DFT results

Na5Nd4Si4O16F [No. 82], interstitial hydrogen atom (H_i), in the growth environment that most promotes this defect
functional: r²SCAN with HSE06 band edges
formation energy with the Fermi level at midgap: 1.34 eV

HgCdSeS [R3m], (01-18) surface, ending in CdS (out of HgCdSeS) over HgCdSeS, from the bulk band edges
functional: r²SCAN+rVV10
conduction band minimum below the vacuum level: 5.62 eV

gamma-Sr2GeSe4, fluorine-on-selenium substitution (FSe), Wyckoff 4b, (x, y, z) = (0.25, 0.08, 0.81)
functional: DFT-HSE06
trap level Et − Ev (-/+): 1.79 eV
trap depth Ec − Et (-/+): 0.91 eV

wurtzite-stannite Cu2CdSiS4, nitrogen-on-sulfur substitution (NS), 2a site (0, 0.71, 0.34), most favorable growth conditions for the defect
functional: r²SCAN with HSE06 band edges
remark: further charges may be stable
E_f(q = 0, EF = E_VBM): 2.58 eV
E_f(q = -1, EF = E_VBM): 3.23 eV